{"formula": "NiSc3Ge2(101) slab", "sg": "Pnma", "xc": "r²SCAN", "r2SCAN E_ads(H2O, molecular) [eV]": -1.21}
{"formula": "Co4Fe3Ge2(01-13) slab", "sg": "P-3m1", "xc": "r²SCAN", "r2SCAN E_ads(H2O, molecular) [eV]": -0.46}
{"formula": "Ti6SiC4(130) slab", "sg": "Cmcm", "xc": "r²SCAN", "r2SCAN E_ads(H2O, molecular) [eV]": -0.92}
{"formula": "Ti3GaN", "sg": "Cmcm", "case": "(130) surface", "xc": "r²SCAN", "r2SCAN E_ads(H2O, molecular) [eV]": -0.94}